Simulation summary

| Crystal | System | Theory | Remark | Stable charge state at the VBM of amorphous In$_3$GaZn$_2$O$_8$ [e] | Stable charge state with the Fermi level at the conduction band minimum of a-In$_3$GaZn$_2$O$_8$ [e] |
|---|---|---|---|---|---|
| O_i near the a-Al$_2$O$_3$/a-In$_3$GaZn$_2$O$_8$ interface | distance to interface 2 = 5.0 Å, in a-Al$_2$O$_3$, local coordination 2 Al + 1 O at q = 0, 3 Al at q = -2 | TASK | one site in one model; shallow levels aren't counted; its depth differs with its charge | 0.00 | -2 |
| nitrogen substituting for oxygen near the interface of amorphous HfO$_2$ on amorphous In$_3$GaZn$_2$O$_8$ | site in the amorphous In$_3$GaZn$_2$O$_8$ film, 0.5 Å off interface 1, bonds to 1 gallium, 1 hafnium and 1 zinc | r²SCAN | one site in one model; shallow levels aren't counted; includes a wider rearrangement of the stack; a more oxidized form may be more stable | 5 | -1 |